PBE+D3(BJ) predicts that NbTiS₄ [P-6m2] (+3.38% shear strain between [11-20] and [1-100]) has a density of states within about 0.2 eV of the Fermi level of 0.535 states/eV per atom, an energy relative to the unstrained cell of 3.906 meV/atom and a shear stress of 1.967 GPa. PBEsol gives hexagonal close-packed lithium a density of states within about 0.2 eV of the Fermi level of 0.489 states/eV per atom and a mean Fermi velocity of 7.879 10⁵ m/s. PBE+D3(BJ) predicts that VPtSSe₃ [Pm] (remark: doubtful) has a density of states within about 0.2 eV of the Fermi level of 0.309 states/eV per atom and a spin polarisation near the Fermi level of 55.27 %. r²SCAN+D3(BJ)-ATM predicts that silver aluminum telluride [Amm2] (at 2 GPa) has a density of states within about 0.2 eV of the Fermi level of 0.210 states/eV per atom and a mean Fermi velocity of 9.802 10⁵ m/s. r2SCAN predicts that calcite-type iron carbonate has a density of states within about 0.2 eV of the Fermi level of 0.812 states/eV per atom, a spin polarisation near the Fermi level of -100 % and a largest spin moment on one atom of 3.669 μB. Experimentally, it has an ordered moment of 5 μB (calcite type, for Fe, neutron diffraction). PBE predicts that TaW [Amm2] has a density of states within about 0.2 eV of the Fermi level of 0.727 states/eV per atom. PW91 gives Zr₃VC₄ [Pm-3m] (on the lattice of Zr3TaC4) a density of states within about 0.2 eV of the Fermi level of 0.365 states/eV per atom and a largest spin moment on one atom of 0.000 μB. SCAN gives Ir₂NiCu [I4/mmm] a density of states within about 0.2 eV of the Fermi level of 1.196 states/eV per atom and a mean Fermi velocity of 3.240 10⁵ m/s. PBEsol gives BaVSb₂ [I4/mmm] a density of states within about 0.2 eV of the Fermi level of 0.702 states/eV per atom and a largest spin moment on one atom of 1.411 μB. r2SCAN predicts that TaWMoC₃ [R3] has a density of states within about 0.2 eV of the Fermi level of 0.423 states/eV per atom. PBEsol gives ZrVN₂ [P4/mmm] a density of states within about 0.2 eV of the Fermi level of 0.744 states/eV per atom and a mean Fermi velocity of 4.223 10⁵ m/s. PBE gives bcc Fe [Im-3m] a density of states within about 0.2 eV of the Fermi level of 0.961 states/eV per atom, a mean Fermi velocity of 3.972 10⁵ m/s, a spin polarisation near the Fermi level of 47.89 % and a largest spin moment on one atom of 2.204 μB. Experiment gives it an ordered moment of 2.22 μB (bcc, for Fe, polarised neutron diffraction). PBEsol predicts that ordered ZrSi₀.₅Ge₀.₅ [Pmmm] has a density of states within about 0.2 eV of the Fermi level of 0.436 states/eV per atom and a mean Fermi velocity of 3.881 10⁵ m/s. PBEsol predicts that TiAl₂ [Fm-3m] (remark: doubtful) has a density of states within about 0.2 eV of the Fermi level of 0.643 states/eV per atom. LDA predicts that NiAg [Pm-3m] (remark: doubtful) has a density of states within about 0.2 eV of the Fermi level of 1.200 states/eV per atom and a spin polarisation near the Fermi level of -40.55 %. LDA predicts that Zn₂SnSe₂Te [I4/mmm] (on the lattice of Cd2SnSe2Te) has a density of states within about 0.2 eV of the Fermi level of 0.279 states/eV per atom.